Calculated properties

Formula; Symmetry; Case; Method; Remark; Substitution energy [eV]
ScVSe2Te2; P-6m2, No. 187; bismuth substituting for selenium, site fraction 1/8; PBE+D3(BJ); -; 1.54
Mg2Hg; Pnma, No. 62; aluminum substituting for mercury, site fraction 1/8; LDA; doubtful: it includes the strain energy of another functional's geometry; 1.35
GeHfO4; P63mc, No. 186; gallium substituting for germanium, site fraction 1/6; PBE; -; 2.23
MgScB4; Pmmm; Cu substituting for Mg, 1 in 4; PBE; doubtful: it includes the strain energy of another functional's geometry; 1.22